DFT results

ionizing collision of an electron with a free ZrH2F molecule producing ZrHF + H⁺ + 2e; ωB97M-V//ωB97X-D3(BJ) (remark: not checked against measurements); thermochemical threshold at 0 K: 16.64 eV
gas-phase dissociative electron attachment e⁻ + ZnMe(NCO) → ZnMe⁻ + NCO; r2SCAN-D4//ωB97X-D3(BJ) (remark: not checked against measurements); thermochemical threshold at 0 K: 3.74 eV
reaction Ru(CO)2(PH3)(g) + e⁻ → Ru(CO)(PH3)⁻(g) + CO(g); ωB97M-V//ωB97X-D3(BJ) (remark: not checked against measurements); thermochemical threshold at 0 K: 0.84 eV
gas-phase ion-pair dissociation e⁻ + ReOF → ReF⁺ + O⁻ + e⁻; CCSD(T)//ωB97X-D3(BJ) (remark: not checked against measurements; some of this molecule's thresholds have a large triples correction); thermochemical threshold at 0 K: 13.48 eV
the gas-phase dissociative ionization e⁻ + OsMe → Os + CH3⁺ + 2 e⁻; r2SCAN-D4//ωB97X-D3(BJ) (remark: not checked against measurements); thermochemical threshold at 0 K: 12.85 eV
gas-phase dissociative ionization e⁻ + TaF5(NHMe2) → TaF4(NHMe2)⁺ + F + 2 e⁻; r2SCAN-D4//ωB97X-D3(BJ) (remark: not checked against measurements); thermochemical threshold at 0 K: 12.52 eV
the gas-phase ion-pair formation e⁻ + SbBr → Sb⁺ + Br⁻ + e⁻; r2SCAN-D4//ωB97X-D3(BJ) (remark: not checked against measurements; an atom's spin-orbit lowering may be too small); thermochemical threshold at 0 K: 8.30 eV
gas-phase dissociative electron attachment e⁻ + HfCpH → HfH + Cp⁻; ωB97M-V//ωB97X-D3(BJ) (remark: not checked against measurements; a ground state's spin is unsure; spin-contaminated; a structure keeps a stray imaginary mode); thermochemical threshold at 0 K: 2.76 eV
dissociative electron ionisation of an isolated CoBr(CO)3 molecule into Co(CO)3⁺, atomic bromine and 2 outgoing electrons; ωB97M-V//ωB97X-D3(BJ) (remark: not checked against measurements; a ground state's spin is unsure); thermochemical threshold at 0 K: 9.90 eV
gas-phase dissociative ionization e⁻ + Ir(Me-amd)2 → Ir(Me-amd)⁺ + Me-amd + 2 e⁻, Me-amd: N,N'-dimethylacetamidinato; PBE0-D3(BJ)//ωB97X-D3(BJ) (remark: not checked against measurements); thermochemical threshold at 0 K: 10.97 eV
gas-phase dissociative electron attachment e⁻ + SnH(OMe) → SnH⁻ + OCH3; r2SCAN-D4//ωB97X-D3(BJ) (remark: not checked against measurements); thermochemical threshold at 0 K: 1.81 eV
the gas-phase dissociative ionization e⁻ + BCl2(AsH3) → BCl2⁺ + AsH3 + 2 e⁻; PBE0-D3(BJ)//ωB97X-D3(BJ) (remark: not checked against measurements); thermochemical threshold at 0 K: 8.01 eV
the gas-phase dissociative ionization e⁻ + SeMe(iPr) → Se(iPr)⁺ + CH3 + 2 e⁻; CCSD(T)//ωB97X-D3(BJ) (remark: not checked against measurements); thermochemical threshold at 0 K: 11.20 eV
gas-phase dissociative ionization e⁻ + GaH2(OSiMe3) → GaH2⁺ + OSiMe3 + 2 e⁻; B2GP-PLYP-D3(BJ)//ωB97X-D3(BJ) (remark: not checked against measurements); thermochemical threshold at 0 K: 11.85 eV
gas-phase dissociative ionization e⁻ + MoEtCl → MoCl + C2H5⁺ + 2 e⁻; PBE0-D3(BJ)//ωB97X-D3(BJ) (remark: not checked against measurements); thermochemical threshold at 0 K: 10.62 eV
In(O2CH)2 + rearranged O2CH⁺ + 2e⁻ channel in the electron ionization of gas-phase In(O2CH)3; PBE0-D3(BJ)//ωB97X-D3(BJ) (remark: not checked against measurements); thermochemical threshold at 0 K: 11.57 eV
dissociative electron ionisation of an isolated TiF4(CO) molecule into TiF3(CO)⁺, atomic fluorine and 2 outgoing electrons; B2GP-PLYP-D3(BJ)//ωB97X-D3(BJ) (remark: not checked against measurements); thermochemical threshold at 0 K: 13.63 eV
gas-phase dissociative electron attachment e⁻ + AlMe2(dmae) → AlMe(dmae) + CH3⁻, dmae: 2-dimethylaminoethoxo; B2GP-PLYP-D3(BJ)//ωB97X-D3(BJ) (remark: not checked against measurements); thermochemical threshold at 0 K: 3.69 eV
the gas-phase dissociative ionization e⁻ + NsBu2 → CH3CHNCH(CH3)CH2CH3 + C2H5⁺ + 2 e⁻, parent molecule: di-sec-butylaminyl radical; B2GP-PLYP-D3(BJ)//ωB97X-D3(BJ) (remark: not checked against measurements); thermochemical threshold at 0 K: 8.75 eV
gas-phase dissociative electron attachment e⁻ + acnac → CH3C(O)CHC(CH3)NCH2⁻ + H, parent molecule: the neutral radical of the 4-methylamino-3-penten-2-onato ligand; ωB97M-V//ωB97X-D3(BJ) (remark: not checked against measurements); thermochemical threshold at 0 K: 1.18 eV
reaction IrCl(PF3)2(g) + e⁻ → IrCl(PF3)⁻(g) + PF3(g); PBE0-D3(BJ)//ωB97X-D3(BJ) (remark: not checked against measurements; includes a large, rough spin-orbit shift); thermochemical threshold at 0 K: -0.65 eV
gas-phase dissociative ionization e⁻ + SiMe2(tBu) → SiMe2 + tBu⁺ + 2 e⁻; CCSD(T)//ωB97X-D3(BJ) (remark: not checked against measurements); thermochemical threshold at 0 K: 9.12 eV
the gas-phase dissociative ionization e⁻ + SnH2I2 → SnHI2 + H⁺ + 2 e⁻; PBE0-D3(BJ)//ωB97X-D3(BJ) (remark: not checked against measurements); thermochemical threshold at 0 K: 16.39 eV
ionizing collision of an electron with a free C6F6 molecule producing C6F5 + F⁺ + 2e, parent molecule: hexafluorobenzene; r2SCAN-D4//ωB97X-D3(BJ); thermochemical threshold at 0 K: 22.62 eV